DFT results

| formula | symmetry | system | theory | result |
|---|---|---|---|---|
| orthorhombic InZn3Hf2 | Fmmm | - | vdW-DF3-opt2 | density of states within about 0.4 eV of the Fermi level 0.497 states/eV per atom |
| orthorhombic Al5Ni2Co2Ru | Amm2 | (010) facet, 4.0 Å film | DFT (PBEsol) | density of states within about 0.2 eV of the Fermi level 0.909 states/eV per atom; spin polarisation near the Fermi level -26.00 %; largest spin moment on one atom 1.275 μB |